DFT results

An O atom (bonded to 3 Ga; 2.89 Å from the defect) at an O vacancy (charge +2; the missing O was bonded to 3 Ga; nearest metals Ga at 1.9 Å, Ga at 2.4 Å, Ga at 2.7 Å, Ga at 3.0 Å and Ga at 3.2 Å) in amorphous-phase Ga₂O₃ was studied in r²SCAN (remark: not checked against measurements; a learned potential made the glass; without the cell's charged background, about 0.2 eV higher per unit of positive charge; with the core hole its sign may differ), where its initial-state O 1s core-level binding energy shift relative to the O average in the defect-free film equals 0.27 eV and its change in the atom's initial-state O 1s binding energy on introducing the defect equals 0.26 eV.
An O atom (bonded to 3 Ga; 3.81 Å from the defect) at an O vacancy holding one H (charge -1; as H on metal; the missing O was bonded to 1 In and 2 Ga; nearest metals Ga at 1.4 Å, Ga at 1.6 Å, In at 2.4 Å, Ga at 2.9 Å and Ga at 3.4 Å) in amorphous ternary oxide containing indium and gallium in a mole ratio of 1 to 5 was studied in r²SCAN (remark: not checked against measurements; a learned potential made the glass; metals trap two of the electrons, and in HSE06 such forms are almost never as stable as charge +1; without the cell's charged background, about 0.2 eV higher per unit of positive charge; with the core hole its sign may differ), where its initial-state O 1s core-level binding energy shift relative to the O average in the defect-free film equals -0.75 eV and its change in the atom's initial-state O 1s binding energy on introducing the defect equals -0.08 eV.
Within r²SCAN, an O atom (bonded to 2 In, 1 Ga and 1 Zn; 2.75 Å from the defect) at an O vacancy holding one H (charge +1; as H on metal; the missing O was bonded to 1 In, 1 Ga and 1 Zn; nearest metals Ga at 1.7 Å, In at 2.3 Å, Zn at 2.4 Å, In at 3.3 Å and Zn at 3.3 Å) in amorphous mixed oxide of indium, gallium and zinc in the atomic proportions 2:1:2 (remark: not checked against measurements; a learned potential made the glass; without the cell's charged background, about 0.2 eV higher per unit of positive charge; with the core hole its sign may differ) is found to have an initial-state O 1s core-level binding energy shift relative to the O average in the defect-free film of 0.73 eV and a change in the atom's initial-state O 1s binding energy on introducing the defect of 0.05 eV.
An O vacancy holding one H (charge -1; with two electrons trapped on metals) in amorphous ternary oxide containing indium and zinc in a mole ratio of 1 to 2 was studied in r²SCAN (remark: not checked against measurements; a learned potential made the glass; without the cell's charged background, about 0.2 eV higher per unit of positive charge; with the core hole its sign may differ; most sites may ionize in a larger cell; some sites include a lasting rearrangement of the glass; most sites are probably less stable than at charge +1), where its average over 24 defect sites of the mean initial-state O 1s core-level binding-energy shift of O atoms within 4 Å of the defect, relative to the same atoms without the defect equals -0.03 eV, its initial-state O 1s binding energy shift (averaged over O atoms within 4 Å of the defect, relative to the same atoms in the defect-free structure, minimum of 24 sites) equals -0.30 eV and its initial-state ΔE_B(O 1s) (mean for the defect's O neighbors within 4 Å, referenced to the same atoms in the defect-free cell, highest of 24 sites) equals 0.13 eV.